Computed values

Compound	Symmetry	Functional	Bulk modulus [GPa]
HfNbP₃O₁₂	R3c	r2SCAN	98